First-principles data

rutile GeO$_2$ (space group P4$_2$/mnm, #136), Mo$_{Ge}$, charge +1, spin 1/2, about D2h symmetry, nucleus: Ge with 6 O at 1.85 to 1.92 Å, 2.94 Å from the atom with the most spin, mean of 2 alike / DD-PBE0 on HSE06 geometries (remark: the sign means little, as η is near 1) / quadrupole coupling eQVzz/h of ⁷³Ge -17.3 MHz